formula & space group & case & method & remark & result \\
\hline
otherwise H-covered Ge(001)-2×1 & - & reaction SiCl3* + H* → SiCl2* + HCl(g) (elimination from an adsorbed fragment; the group's Cl leaves with the other site's H, and its Si atom bonds to that site) at neighbouring atoms of two dimers in one row (Ge-SiCl3 and Ge-H), 2.56 nm² cell & RPBE//r2SCAN+rVV10 & not checked against measurements & activation energy 2.41 eV; E$_a$,rev (from adsorbed products) 1.02 eV \\
α-gallium mononitride & - & B–Mn defect pair (B$_{Ga}$–Mn$_{Ga}$), charge +2, spin 1, about Cs symmetry, nucleus: N with 1 Mn at 1.69 Å and 2 Ga at 2.00 Å, 1.69 Å from the atom with the most spin & HSE & - & p-orbital spin population in the atom's PAW sphere -0.078 electrons \\
In-Ga-Zn oxide (amorphous, 1:2:1 metal atomic ratio) & - & Zn atom (bonded to 4 O at 1.89 to 2.23 Å), defect-free, quenched sample 6 & r2SCAN with semicore states & such values missed their lab check; a learned potential made the glass & electric quadrupole interaction constant C_Q(⁶⁷Zn) 28.4 MHz \\
copper & Fm$\bar{3}$m, cubic & freestanding 3.1 nm thick membrane with (111) surface orientation, made, 15 atomic layers, with 9 O atoms/nm² adsorbed in an ordered layer on the top face & r²SCAN & this method missed its lab check on elements' work functions; magnetic here, unlike the bulk, perhaps spuriously & average work function of the top and bottom surfaces 5.80 eV \\
Ga,V co-doped antipolar orthorhombic Pbca ZrO$_2$ with 3.12% Ga and 3.12% V on the cation sites & - & stress-free, one quasi-random Zr30GaVO64 cell & LDA & not checked against measurements & shortest pseudocubic lattice parameter 4.971 Å; pseudocubic lattice parameter b$_{pc}$, with a$_{pc}$ ≤ b$_{pc}$ ≤ c$_{pc}$ 5.016 Å; pseudocubic long-axis length 5.187 Å \\
elementary step MoOCl$_3$* + * → MoOCl$_2$* + Cl* on Mo$_5$Si$_3$(110) with Si termination & - & - & optB88-vdW//rev-vdW-DF2 & this method puts whole depositions too far uphill; a bond is so stretched that an adsorbate may be little more than its pieces & surface reaction energy ΔE, each adsorbate in its own cell -0.72 eV \\
gas-phase protolysis RhCp(CO)2 + PH$_3$ → Rh(PH$_2$)(CO)$_2$ + CpH & - & - & ωB97M-V//ωB97X-D3(BJ) & - & Eckart tunneling correction factor for the highest transition state at 100 °C 1; Eckart tunneling correction factor for the highest transition state at 200 °C 1; Eckart tunneling correction factor for the highest transition state at 300 °C 1; Eckart tunneling correction factor for the highest transition state at 400 °C 1 \\
tungsten silicide & I4/mmm, tetragonal & V_Si–N complex, N next to 1 Si and 4 W & PBEsol on rescaled r2SCAN geometries & not checked against measurements & interstitial N–vacancy binding energy without zero-point correction (positive = attractive) 1.63 eV; trapping energy of interstitial nitrogen at the vacancy (positive if trapping is favourable, including r2SCAN zero-point energy) 1.66 eV \\
Al$_7$BN$_8$ & Cm, monoclinic & Re atom occupying a B lattice site (Re$_{B}$), an ordered alloy & r2SCAN with HSE06 band edges & - & ZPL position for electron capture by a center of charge +2 2.88 eV; Franck-Condon shift d$_{FC}$ for capture of an electron by a center of charge +2 0.78 eV; average phonon energy ⟨ħω⟩ for electron trapping at a defect of charge +2 90 meV; lower bound on the HR factor for electron capture at charge +2 8.6; classical nonradiative multiphonon (NMP) barrier for electron capture in charge state +2 1.42 eV; emission FWHM at 300 K for electron capture in charge state +2 0.64 eV \\
amorphous indium-zinc oxide (1:1 In:Zn) & - & O atom (bonded to 4 In; 3.59 Å from the defect) at interstitial H (charge -1; as a hydroxyl; nearest metals In at 2.6 Å, Zn at 2.6 Å, In at 2.6 Å, In at 2.9 Å and Zn at 2.9 Å) & HSE06 on r2SCAN geometries & such values missed their lab check; a learned potential made the glass; metals trap two of the electrons, and in HSE06 such forms are almost never as stable as charge +1; includes a lasting rearrangement of the glass & ¹⁷O C_Q -2.10 MHz \\
intermediate in the aqueous cleavage of the Si-C bond of Si(OH)3-CH2F (a cluster model of a low-k film, as made or after a plasma) by OH⁻ & - & 3 further explicit waters, etchant at 1 mol/L, associative path; at this point: adduct & ωB97M-V/SMD//B3LYP-D4 & - & Wiberg bond index of the Si–C bond to the leaving group 0.70; IAO partial charge of the central Si 1.77 e; IAO partial charge of the leaving carbon atom -0.39 e \\
a free-standing (001) film of 6 cation layers cut from θ (C2/m) Al2O3 & - & indexed on a 11.8 × 2.9 × 5.6 Å cell, 2×1 cell, with 3 HF taken up on each face per 34 Å² cell & r2SCAN+rVV10 & not checked against measurements; some molecules are loosely bound and turn easily; sensitive to the arrangement of H & Δ(E$_{vac}$ − E$_{VBM}$) relative to the bare film (bulk VBM, mean of the two faces) -1.62 eV \\
gas-phase dissociative ionization e⁻ + NiH(iPr-amd) → NiH⁺ + iPr-amd + 2 e⁻ & - & iPr-amd: N,N'-diisopropylacetamidinato & ωB97M-V//ωB97X-D3(BJ) & not checked against measurements & 0 K thermochemical limit for the reaction 11.54 eV \\
cubic SrTiO3 (Pm-3m) with Ce on 6.25% of the Ti sites (1.0×10²¹ cm⁻³) & - & periodic array of neutral dopants, at the undoped r2SCAN lattice, no spin-orbit coupling & LAK on r2SCAN geometries & not checked against measurements; forms that distort the whole host were lower & mean energy of the Ce f level in the conduction band (above the valence band edge) 3.62 eV; bottom of the Ce f level in the conduction band (above the valence band edge) 3.03 eV; top of the Ce f level in the conduction band (above the valence band edge) 4.15 eV; filling of the Ce f level in the conduction band 0.0 %; share on Ce of the Ce f level in the conduction band 59 % \\
hexagonal lanthanum sesquioxide & P$\bar{3}$m1, trigonal & Al–Ge defect pair (Al$_{La}$–Ge$_{La}$), in its lowest form at each charge & r²SCAN & not checked against measurements & lowest of the three principal elastic dipole components, charge -1, Fermi level pinned to the VBM (positive = lattice dilation) -19.3 eV; middle of the three eigenvalues of the elastic dipole P, charge state q = -1, Fermi level pinned at the VBM, P > 0 for expansion -13.9 eV; highest principal component of the elastic dipole tensor, P$_{max}$ (charge state -1, Fermi level at the valence band maximum, positive for expansion of the host) -0.6 eV \\
an O vacancy with added NH near the interface of Al2O3 on Si(001) & - & 0.2 Å into the amorphous Al2O3 from interface 1, the upper (001) face of Si against Al2O3 & HSE & one site in one model & net spin magnetic moment in charge state 0 0.00 Bohr magnetons \\
In-Ga-Zn oxide (amorphous, 3:2:1 metal atomic ratio) & - & 102 O atoms, defect-free, quenched sample 4 & LAK on r2SCAN geometries & such values missed their lab check; a learned potential made the glass & average magnitude of the ¹⁷O quadrupole coupling constant C_Q over all O atoms 3.50 MHz; ¹⁷O QCC C_Q (mean magnitude over the 46 oxygen atoms coordinated to 3 metal centers) 4.47 MHz; ¹⁷O QCC C_Q (mean magnitude over the 55 oxygen atoms coordinated to 4 metal centers) 2.70 MHz \\
conversion of adsorbed O$_3$ to adsorbed O$_2$ plus adsorbed oxygen on Rh(111) covered beforehand by 1.3 hfac per nm² & - & 1.57 nm² cell, hfac: hexafluoroacetylacetonate & RPBE//rev-vdW-DF2 & no saddle, as the path falls straight to the products; a reactant or product has no intact minimum & highest energy on the proposed pathway, referenced to products adsorbed on separate slabs 2.29 eV; E$_{max}$ of the proposed path vs. gas-phase reactant -1.70 eV \\
amorphous indium-gallium oxide (1:5 In:Ga) & - & O atom (bonded to 1 In and 2 Ga; 3.24 Å from the defect) at an O vacancy holding two H (charge 0; as two H on metals; the missing O was bonded to 3 Ga; nearest metals Ga at 1.9 Å, Ga at 1.9 Å, Ga at 2.1 Å, Ga at 3.1 Å and Ga at 3.6 Å) & r²SCAN & not checked against measurements; a learned potential made the glass; with the core hole its sign may differ & initial-state O 1s core-level binding energy shift relative to the O average in the defect-free film -0.28 eV; initial-state O 1s core-level binding energy shift relative to the same atom in the defect-free structure 0.07 eV \\
gaseous VI4 & - & name: vanadium tetraiodide & binary-encounter-Bethe (BEB) theory on G0W0 levels//ωB97X-D3(BJ) & not checked against measurements & rate coefficient for ionization by electron impact (Maxwell–Boltzmann distribution, k_BT_e = 2 eV) 1.4e-15 m³/s; rate coefficient for ionization by electron impact (Maxwell–Boltzmann distribution, k_BT_e = 3 eV) 1e-14 m³/s; rate coefficient for ionization by electron impact (Maxwell–Boltzmann distribution, k_BT_e = 5 eV) 5.5e-14 m³/s; rate coefficient for ionization by electron impact (Maxwell–Boltzmann distribution, k_BT_e = 10 eV) 2.3e-13 m³/s \\
SiI$_3$CH$_2$CHCH$_2$ adsorbed on the Co/Si-terminated CoSi$_2$(110) surface & - & - & rev-vdW-DF2 & - & ΔZPE of adsorption 0.03 eV; net charge of the adsorbed species by Bader analysis -1.12 e; work function change upon adsorption at one adsorbate per 1.21 nm² -0.55 eV; wavenumber of the stiffest harmonic adsorbate mode 2962 cm⁻¹ \\
monoclinic P21/c Hf$_{0.5}$Zr$_{0.5}$O$_2$ co-doped with Ga (3.12%) and P (3.12%) on the cation sublattice & - & stress-free, one quasi-random Hf15Zr15GaPO64 cell & r²SCAN & not checked against measurements & total energy difference with respect to the polar Pca2_1 polymorph -59.2 meV per formula unit \\
AlTi$_2$C & P6$_3$/mmc, hexagonal & Be interstitial defect (Be$_{i}$) & optB86b-vdW on r2SCAN geometries & not checked against measurements & E$_{sol}$(Be) vs. bulk Be 0.32 eV \\
F⁻-induced Si–O bond scission of Si(OH)F$_2$-OH in water & - & 3 further explicit waters, etchant at 1 mol/L, associative path & r2SCAN-D4/SMD//B3LYP-D4 & this method missed its lab check & Δ‡G at 25 °C (greatest increase from the reactants or any preceding local minimum) 66.5 kJ/mol; per-bond log10 TST rate (rate in s⁻¹) for 1 M etchant at T = 25 °C 1.1 \\
(101) face of α-cristobalite (SiO$_2$) bearing 4.9 single silanols (≡Si–OH) per square nanometre & - & reaction Ge-O-H* + AlMe3 → Ge-O-AlMe2* + CH4 (next cycle's ligand exchange; following O-H* + GeCl4 → O-GeCl3* + HCl and then O-GeCl3* + H2O → O-GeCl2(OH)* + HCl and then O-GeCl2(OH)* + H2O → O-GeCl(OH)2* + HCl and then O-GeCl(OH)2* + H2O → O-Ge(OH)3* + HCl; the grafted Ge is bonded to one O of the surface), 1.63 nm² cell & r2SCAN+rVV10 & this method missed its lab check on barriers & activation energy E$_a$ measured from the adsorbed state 0.53 eV; transition state energy E$_{TS}$ referenced to the non-interacting reactants -0.72 eV; activation barrier for the reverse reaction, starting from the adsorbed products 1.61 eV \\
interstitial Cu at the Σ3 (111)[1-10] symmetric tilt grain boundary in rock-salt TiN & - & most stable interstitial site, one solute atom per 0.70 nm² & r²SCAN & not checked against measurements & segregation energy referenced to an interstitial site in bulk TiN (negative values favor segregation) -0.16 eV \\
decomposition of SiH$_3$CH$_3$* to CH$_3$* + SiH$_3$* on Si-terminated NiSi$_2$(111) with an overlayer of 15.6 Si atoms nm⁻² & - & 1.15 nm² cell & RPBE//rev-vdW-DF2 & it binds differently on the clean surface & E$_{TS}$(covered) − E$_{TS}$(clean), both relative to the gas phase 0.24 eV \\
V_O–N complex near the a-Al$_2$O$_3$/a-InGaZn$_4$O$_7$ interface & - & 0.2 Å into the amorphous Al2O3 from interface 1 & HSE & one site in one model; a metastable level; the defect moves or rebonds away from this site; includes a wider rearrangement of the stack; this method missed its lab check & (+4/+3) charge transition level above the VBM of amorphous InGaZn$_4$O$_7$ 1.53 eV \\
a-SiOₓ (x = 1.5, Si$_{44}$O$_{66}$ model) & - & one HF molecule, at one cell's bottleneck, in a ring of 8 Si and 7 O atoms, centred 1.81 Å from the nearest atom of the undisturbed glass, closest contact H to O 1.68 Å & transition-state theory on r2SCAN+rVV10 & not checked against measurements; the glass is a bond-switching model; may hold only below about 10^2 Pa; uncertain by an order of magnitude or more; a real film may be far more permeable & log10 P at 25 °C for that cell (dilute-gas permeability P in mol/(m·s·Pa)) -23.1 \\
reaction AlH3(N(CH3)3)* → AlH2(N(CH3)3)* + H* on Ir(111) precovered with 1.9 hfac per nm² & - & 1.61 nm² cell, hfac: hexafluoroacetylacetonate & r2SCAN+rVV10//rev-vdW-DF2 & the same calculation in rev-vdW-DF2 missed its lab check on clean surfaces' barriers & transition-state energy referenced to the vapour-phase reactant -5.54 eV \\
bare zinc-blende ZnS(110) & - & O atom (bonded to C, and to Zn of the surface) of intact adsorbed acetic acid, coverage 0.82 per nm² & r2SCAN+rVV10 & - & r(O-C) 1.23 Å; distance from adsorbate O to the bonded surface Zn atom 2.04 Å; height h above the top non-H atom of the adsorbate-free slab 1.2 Å \\
amorphous indium-gallium oxide (1:2 In:Ga) & - & Ga atom (bonded to 4 O; 3.88 Å from the defect) (the lower in shift of 2 such) at an O vacancy holding two H (charge +2; as one H on metal and a hydroxyl; the missing O was bonded to 3 Ga; nearest metals Ga at 2.0 Å, Ga at 2.1 Å, Ga at 2.3 Å, Ga at 2.8 Å and Ga at 3.1 Å) & r²SCAN & not checked against measurements; a learned potential made the glass; without the cell's charged background, about 0.2 eV higher per unit of positive charge; with the core hole its sign may differ & initial-state Ga 1s core-level binding energy shift relative to the Ga average in the defect-free film -0.26 eV; initial-state Ga 1s core-level binding energy shift relative to the same atom in the defect-free structure 0.00 eV \\